{"compound": "clean AlN(10-10) slab", "system": "C atom (in C5H7O2; bonded to 2 C and O) of reacted acetylacetone (enol) (split into C5H7O2 (on Al and N) and H (on N)), coverage = 1.08/nm2", "method": "r2SCAN ΔSCF on r2SCAN+rVV10 geometries", "remark": "not checked against measurements; other products may be lower", "C 1s CLS (ref. C in gas-phase acacH, bonded to O and 2 C, heavy-neighbour distances 1.31, 1.38 and 1.49 Å) [eV]": -2.57, "initial-state part of the C 1s shift (relative to C bonded to O and 2 C in gaseous Hacac, 1.31, 1.38 and 1.49 Å from its heavy neighbours) [eV]": -1.26, "final-state (screening) part of the C 1s shift (relative to C bonded to O and 2 C in gaseous Hacac, 1.31, 1.38 and 1.49 Å from its heavy neighbours) [eV]": -1.31}
{"compound": "amorphous Al2O3 with 7.2 OH groups/nm²", "system": "C atom (bonded to 2 H, O and C) of intact adsorbed EtOH, coverage = 0.90/nm2", "method": "r2SCAN ΔSCF on r2SCAN+rVV10 geometries", "remark": "not checked against measurements; one small patch, and a learned potential made the glass; the surface is metastable, as it has a lower form", "core-level C 1s binding-energy shift (relative to C bonded to 2 H, O and C in gaseous EtOH) [eV]": 0.31, "initial-state part of the C 1s shift (relative to C bonded to 2 H, O and C in gaseous EtOH) [eV]": 1.27, "final-state (screening) part of the C 1s shift (relative to C bonded to 2 H, O and C in gaseous EtOH) [eV]": -0.96}
{"compound": "monoclinic HfO2(001) after amination, with bridge-bonded NH2 at 3.8 nm⁻² and bridge-bonded OH at 3.8 nm⁻²", "system": "C atom (bonded to 2 O and C, and to N of the surface) of intact adsorbed acetic acid, coverage = 0.95/nm2", "method": "HSE06 ΔSCF on r2SCAN+rVV10 geometries", "remark": "not checked against measurements; the surface is metastable, as it has a lower form; at best metastable, as a reacted form is lower; a bond of the surface opens", "BE(C 1s) − BE(C 1s, C bonded to 2 O and C in AcOH gas) [eV]": -1.75}
{"compound": "pristine (-111) facet of m-ZrO2", "system": "C atom (in C6H18N3Zr; bonded to 3 H and N; C-N 1.46 Å) of reacted Zr(NMe2)4 (split into C6H18N3Zr (on O and Zr) and C2H6N (on Zr)), coverage = 0.75/nm2", "method": "PBEsol ΔSCF on r2SCAN+rVV10 geometries", "remark": "not checked against measurements; other products may be lower", "C 1s core-level shift relative to C bonded to 3 H and N in gas-phase Zr(NMe2)4 [eV]": -0.85}
{"compound": "cubic diamond (C)", "system": "As-H pair (As_C–H_i), charge 0, atom: C with 4 C at 1.52 to 1.56 Å, 2.7 Å from the defect", "method": "HSE06 ΔSCF on r2SCAN geometries", "remark": "such values missed their lab check", "C 1s XPS chemical shift relative to the defect-free host [eV]": 0.17}
{"compound": "Si-terminated bare CoSi2(111) surface (outermost trilayer Si-Co-Si)", "system": "C atom (bonded to 2 H, C and Al; one of 2 alike) of intact adsorbed AlEt3, coverage = 0.91/nm2", "method": "RPBE ΔSCF on r2SCAN+rVV10 geometries", "remark": "not checked against measurements; at best metastable, as a reacted form is lower", "core-level C 1s binding-energy shift (relative to C bonded to 2 H, C and Al in gaseous AlEt3, after adding the adsorbate-free surface's work function) [eV]": -1.35}
{"compound": "OH- and H-passivated Si(100)-2×1 (one of each per dimer, OH lining one side of the row and H the other)", "system": "C atom (in C12H33HfN4; bonded to 2 H, N and C; C-N 1.45 Å, C-C 1.53 Å; one of 3 alike) of reacted Hf(NEtMe)4 (turned into C12H33HfN4 (with H from the slab, on O)), coverage = 0.42/nm2", "method": "PBEsol ΔSCF on r2SCAN+rVV10 geometries", "remark": "not checked against measurements; other products may be lower", "carbon 1s core-electron binding energy shift (ΔCEBE) from C bonded to 2 H, N and C in gaseous tetrakis(ethylmethylamino)hafnium [eV]": -0.58}
{"compound": "4H-SiC", "space_group": "P63mc", "system": "vacancy of C next to a vacancy of Si, 4H polytype, charge -2, on the Si site with 4 C at 1.88 to 1.89 Å and the C site with 4 Si at 1.88 to 1.90 Å, atom: C with 3 Si at 1.77 to 1.79 Å, 2.1 Å from the defect", "method": "r2SCAN ΔSCF", "remark": "such values missed their lab check", "C 1s core-level shift relative to the same site in the perfect crystal [eV]": -2.62, "C 1s XPS chemical shift vs. the mean of all carbon sites in the defect-free crystal [eV]": -2.65, "C 1s initial-state CLS vs. the equivalent site in defect-free bulk [eV]": -2.35, "final-state contribution to the C 1s core-level shift relative to the same site in the perfect crystal [eV]": -0.27}
{"compound": "amorphous SiO2 with 4.1 OH groups/nm²", "system": "C atom (in C8H11O2Si; bonded to 3 H and O; one of 2 alike) of the adsorbed product of the step O-H* + SiPh(OMe)3 → O-SiPh(OMe)2* + MeOH, coverage = 0.69/nm2", "method": "PBEsol ΔSCF on r2SCAN+rVV10 geometries", "remark": "not checked against measurements; one small patch, and a learned potential made the glass; the surface is metastable, as it has a lower form; the product may have lower forms", "core-level C 1s binding-energy shift (relative to C bonded to 3 H and O in gaseous SiPh(OMe)3) [eV]": 0.19}
{"compound": "p(2×2) asymmetric-dimer reconstruction of clean Ge(100)", "system": "C atom (in C2H5; bonded to 2 H and C, and to Ge of the surface) of reacted ZnEt2 (split into C2H5Zn (on Ge) and C2H5 (on Ge)), coverage = 0.78/nm2", "method": "PBEsol ΔSCF on r2SCAN+rVV10 geometries", "remark": "not checked against measurements; other products may be lower", "core-level C 1s binding-energy shift (relative to C bonded to 2 H, C and Zn in gaseous ZnEt2) [eV]": -0.70}
{"compound": "adsorbate-free Mo (110) facet", "system": "C atom (in C2H6N; bonded to 3 H and N; one of 4 alike) of reacted Sn(NMe2)4 (split into C4H12N2Sn (on Mo) and 2 × C2H6N (on Mo)), coverage = 0.89/nm2", "method": "PBEsol ΔSCF on r2SCAN+rVV10 geometries", "remark": "not checked against measurements; other products may be lower", "C 1s BE shift vs. C bonded to 3 H and N in Sn(NMe2)4(g) (WF of adsorbate-free surface added) [eV]": -0.85}
{"compound": "bare, unpassivated NiSi(010) (space group No. 62, Pnma setting, b shortest)", "system": "C atom (bonded to H and 2 C; one of 2 alike) of intact adsorbed Pt(MeCp)Me3, coverage = 0.89/nm2", "method": "r2SCAN ΔSCF on r2SCAN+rVV10 geometries", "remark": "not checked against measurements; the thin slab distorts; the surface is metastable, as it has a lower form; partly dissociated, with a bond stretched by over 18%; at best metastable, as a reacted form is lower", "core-level C 1s binding-energy shift (relative to C bonded to H, 2 C and Pt in gaseous Pt(MeCp)Me3, 1.43, 1.43 and 2.33 Å from its heavy neighbours, after adding the adsorbate-free surface's work function) [eV]": -1.29, "initial-state part of the C 1s shift (relative to C bonded to H, 2 C and Pt in gaseous Pt(MeCp)Me3, 1.43, 1.43 and 2.33 Å from its heavy neighbours, after adding the adsorbate-free surface's work function) [eV]": 0.81, "final-state (screening) part of the C 1s shift (relative to C bonded to H, 2 C and Pt in gaseous Pt(MeCp)Me3, 1.43, 1.43 and 2.33 Å from its heavy neighbours, after adding the adsorbate-free surface's work function) [eV]": -2.10}
{"compound": "bare C54-TiSi2(001)", "system": "C atom (bonded to 3 H and C; 3.4 Å above the adsorbate-free surface's top heavy atom) of intact adsorbed AlEt3, coverage 0.64 per nm²", "method": "r2SCAN ΔSCF on r2SCAN+rVV10 geometries", "remark": "not checked against measurements; the thin slab distorts; the surface is metastable, as it has a lower form", "core-level C 1s binding-energy shift (relative to C bonded to 3 H and C in gaseous AlEt3, after adding the adsorbate-free surface's work function) [eV]": -1.51, "initial-state part of the C 1s shift (relative to C bonded to 3 H and C in gaseous AlEt3, after adding the adsorbate-free surface's work function) [eV]": 0.45, "final-state (screening) part of the C 1s shift (relative to C bonded to 3 H and C in gaseous AlEt3, after adding the adsorbate-free surface's work function) [eV]": -1.96}
{"compound": "SiO2 on the polar planes of SiC (4H polytype, model 2)", "system": "C atom (bonded to 4 Si at 1.81 to 1.99 Å; 1.8 Å from the defect's centre; 1.2 Å into the 4H-SiC from the interface at the Si face (0001) of 4H-SiC) at a Si dangling bond (backed by three C) (charge +1; 1.1 Å into the 4H-SiC from the interface at the Si face (0001) of 4H-SiC) in a stack", "method": "PBEsol ΔSCF on HSE06 geometries", "remark": "atoms' shifts narrowly missed their lab check; one small model of the interface", "C 1s chemical shift relative to the same atom in the absence of the defect [eV]": 0.89, "initial-state contribution to the C 1s core-level shift relative to the same atom without the defect [eV]": 0.99, "final-state relaxation contribution to the C 1s BE shift vs. the same atom with no defect [eV]": -0.10}
{"compound": "bare anatase TiO2(101)", "system": "C atom (bonded to 3 H and O) of intact adsorbed MeOH, coverage 0.86 per nm²", "method": "HSE06 ΔSCF on r2SCAN+rVV10 geometries", "remark": "not checked against measurements", "C 1s XPS chemical shift from C bound to 3 H and one O in gaseous methanol [eV]": -0.12}
{"compound": "Ir(111), with a quarter layer of O in fcc hollows (2×2)", "system": "C atom (bonded to 3 H and C; one of 2 alike) of intact adsorbed iPrOH, coverage 0.98 per nm²", "method": "r2SCAN ΔSCF on r2SCAN+rVV10 geometries", "remark": "not checked against measurements; the hole is probably overscreened in this small cell", "core-level C 1s binding-energy shift (relative to C bonded to 3 H and C in gaseous iPrOH, after adding the adsorbate-free surface's work function) [eV]": -0.24, "final-state (screening) part of the C 1s shift (relative to C bonded to 3 H and C in gaseous iPrOH, after adding the adsorbate-free surface's work function) [eV]": -1.43}
{"compound": "β-Si3N4(0001) with 6.0 NH2 and 6.0 NH per nm²", "system": "C atom (in C5H7O2, which has no bond to the surface; bonded to 3 H and C; one of 2 alike) of reacted acetylacetone (enol) (split into C5H7O2 (with no bond to the surface) and H (on N)), coverage 0.67 per nm²", "method": "HSE06 ΔSCF on r2SCAN+rVV10 geometries", "remark": "not checked against measurements; other products may be lower", "C 1s binding energy shift relative to C bonded to 3 H and C in gas-phase Hacac (1.49 Å from its heavy neighbor) [eV]": -2.29}
{"compound": "bare a-InGaZnO4", "system": "C atom (in C2H6Al; bonded to 3 H and Al) of reacted AlMe3 (split into C2H6Al (on O and Zn) and CH3 (on In)), coverage = 0.86/nm2", "method": "r2SCAN ΔSCF on r2SCAN+rVV10 geometries", "remark": "not checked against measurements; one small patch, and a learned potential made the glass; other products may be lower", "C 1s core-level shift (CLS) referenced to C coordinated by 3 H and Al in the free AlMe3 molecule [eV]": -0.38, "initial-state component of the C 1s chemical shift with respect to C with one Al and 3 H neighbours in trimethylaluminium vapour [eV]": 0.67, "final-state (screening) part of the C 1s shift (relative to C bonded to 3 H and Al in gaseous AlMe3) [eV]": -1.05}
{"compound": "adsorbate-free Ru (0001) facet", "system": "C atom (bonded to H, 2 C and Ru; one of 4 alike) of intact adsorbed tricarbonyl(1,3-cyclohexadiene)ruthenium, coverage = 0.99/nm2", "method": "RPBE ΔSCF on r2SCAN+rVV10 geometries", "remark": "not checked against measurements; at best metastable, as a reacted form is lower; a charge-transfer final state, so the main line may lie higher", "core-level C 1s binding-energy shift (relative to C bonded to H, 2 C and Ru in gaseous Ru(chd)(CO)3, 1.43, 1.51 and 2.22 Å from its heavy neighbours, after adding the adsorbate-free surface's work function) [eV]": -1.21}
{"compound": "clean TiN(100) slab", "system": "C atom (bonded to 3 H and C) of intact adsorbed Si(nPr)Cl3, coverage = 0.86/nm2", "method": "PBEsol ΔSCF on r2SCAN+rVV10 geometries", "remark": "not checked against measurements; at best metastable, as a reacted form is lower; a bond of the surface opens; the hole is probably overscreened in this small cell", "core-level C 1s binding-energy shift (relative to C bonded to 3 H and C in gaseous Si(nPr)Cl3, after adding the adsorbate-free surface's work function) [eV]": -2.05}
{"compound": "Si0.5Ge0.5(100)-(2×1), with one H on each dimer atom", "system": "C atom (in C2H5O; bonded to 3 H and C) of reacted MeCHO (turned into C2H5O (with H from the slab, on Si)), coverage 0.82 per nm²", "method": "PBEsol ΔSCF on r2SCAN+rVV10 geometries", "remark": "not checked against measurements; one random arrangement of the alloy; other products may be lower", "core-level C 1s binding-energy shift (relative to C bonded to 3 H and C in gaseous MeCHO) [eV]": -1.86}
{"compound": "bare Co(0001)", "system": "C atom (in C5MoO5; bonded to O and Mo, and to Co of the surface) of reacted Mo(CO)6 (split into C5MoO5 (on Co) and CO (on Co)), coverage 1.19 per nm²", "method": "r2SCAN ΔSCF on r2SCAN+rVV10 geometries", "remark": "not checked against measurements; other products may be lower", "chemical shift ΔE_b of the C 1s photoelectron line after adding the work function of the surface without adsorbates, taking C attached to O and Mo in gas-phase Mo hexacarbonyl as zero [eV]": -2.77, "initial-state part of the C 1s shift (relative to C bonded to O and Mo in gaseous hexacarbonylmolybdenum, after adding the adsorbate-free surface's work function) [eV]": 0.12, "final-state (screening) part of the C 1s shift (relative to C bonded to O and Mo in gaseous hexacarbonylmolybdenum, after adding the adsorbate-free surface's work function) [eV]": -2.89}
{"compound": "adsorbate-free Rh (111) facet", "system": "C atom (bonded to O and 2 C, and to Rh of the surface; C-O 1.36 Å, C-C 1.47 to 1.51 Å, C-surface Rh 2.16 Å) of intact adsorbed acetylacetone (enol), coverage = 1.01/nm2", "method": "RPBE ΔSCF on r2SCAN+rVV10 geometries", "remark": "not checked against measurements", "core-level C 1s binding-energy shift (relative to C bonded to O and 2 C in gaseous Hacac, 1.25, 1.43 and 1.50 Å from its heavy neighbours, after adding the adsorbate-free surface's work function) [eV]": -2.48}
{"compound": "clean GaN(10-10) slab", "system": "C atom (bonded to 3 H and C) of intact adsorbed EtOH, coverage = 1.01/nm2", "method": "PBEsol ΔSCF on r2SCAN+rVV10 geometries", "remark": "not checked against measurements; at best metastable, as a reacted form is lower", "core-level C 1s binding-energy shift (relative to C bonded to 3 H and C in gaseous EtOH) [eV]": -0.74}